Computed values

## PtPdGeSi in P2₁/m, (010) face, 5.4 Å thin film
PBE results
DOS within ~0.2 eV of E_F: 0.450 states/eV per atom

## TiAu2, (001) film, about 13 Å thick, with Hg for the outermost Au
r2SCAN results
DOS within ~0.2 eV of E_F: 0.492 states/eV per atom
maximum site-projected spin moment: 0.611 μB

## Cu2Zn in I4/mmm, (100) surface, 3.9 Å film
WC results
DOS within ~0.2 eV of E_F: 0.352 states/eV per atom

## WMo₂ in Fmmm
PBEsol results
DOS within ~0.2 eV of E_F: 0.581 states/eV per atom
mean Fermi velocity ⟨v_F⟩: 7.106 10⁵ m/s

## Ca₂ZnSn in Amm2, (010) face, 8.7 Å thin film
PBE results
DOS within ~0.2 eV of E_F: 0.699 states/eV per atom

## NiIn₂ in I4/mcm, (101) face, 8.4 Å thin film
r2SCAN results
remark: doubtful
DOS within ~0.2 eV of E_F: 0.524 states/eV per atom

## NbW in Cmmm, (010) face, 20.5 Å thin film
PBEsol results
DOS within ~0.2 eV of E_F: 0.761 states/eV per atom

## InSbTe3 in C2/m
LDA results
remark: doubtful
DOS within ~0.2 eV of E_F: 0.237 states/eV per atom

## C54-TiSi₂, (001) face, 12.7 Å thin film
vdW-DF-cx results
DOS within ~0.2 eV of E_F: 0.566 states/eV per atom

## PdNiSi in Amm2, (010) face, 11.2 Å thin film
PBEsol results
DOS within ~0.2 eV of E_F: 0.346 states/eV per atom

## CsCl-type YCu, (110) face, 7.4 Å thin film
PBE results
DOS within ~0.2 eV of E_F: 0.924 states/eV per atom

## CoZnTe₂ in P-3m1, (10-10) face, 7.3 Å thin film
PBEsol results
DOS within ~0.2 eV of E_F: 0.556 states/eV per atom

## CrP, thin film exposing the (001) face, ≈9 Å thick, P → Sb substitution at the outermost P sites
LDA results
DOS within ~0.2 eV of E_F: 0.952 states/eV per atom
spin polarisation of the electronic states near the Fermi level: 0.82 %
maximum site-projected spin moment: 1.467 μB

## rutile CrO₂ in P4₂/mnm, (100) face, 6.6 Å thin film
PBEsol results
DOS within ~0.2 eV of E_F: 0.409 states/eV per atom
spin polarisation of the electronic states near the Fermi level: 99.63 %
maximum site-projected spin moment: 2.325 μB

## ZrGaH3 in Cmcm, (001) surface, 10.9 Å film
PBEsol results
remark: doubtful: the cells may differ in a second way, such as a distortion that only some of them made, so their differences needn't come from the stated change
DOS within ~0.2 eV of E_F: 0.165 states/eV per atom

## MoP in P-6m2, (11-20) face, 9.6 Å thin film
r²SCAN+rVV10 results
DOS within ~0.2 eV of E_F: 0.834 states/eV per atom

## ordered Hf₀.₅Ti₀.₅GaAs in C2
PBEsol results
DOS within ~0.2 eV of E_F: 0.316 states/eV per atom

## Ti in P6/mmm, (0001) surface, 12.1 Å film
r2SCAN results
DOS within ~0.2 eV of E_F: 0.832 states/eV per atom

## PtCu₅ in P-3m1
LDA results
DOS within ~0.2 eV of E_F: 0.329 states/eV per atom

## CoAl₄ in I4/m, (001) face, 7.5 Å thin film
PBEsol results
remark: doubtful
DOS within ~0.2 eV of E_F: 0.479 states/eV per atom

## fcc Ru, (111) face, 6.5 Å thin film
PBEsol results
DOS within ~0.2 eV of E_F: 0.953 states/eV per atom

## hexagonal close-packed Ni, (0001) face, 6.1 Å thin film
LDA results
DOS within ~0.2 eV of E_F: 2.014 states/eV per atom
spin polarisation of the electronic states near the Fermi level: -81.30 %
maximum site-projected spin moment: 0.643 μB

## ordered Ta₀.₅Nb₀.₅C in P-6m2, (11-20) face, 7.4 Å thin film
PBE results
DOS within ~0.2 eV of E_F: 0.546 states/eV per atom

## B1 InAs, (001) face, 11.5 Å thin film
PBE+D3(BJ) results
DOS within ~0.2 eV of E_F: 0.531 states/eV per atom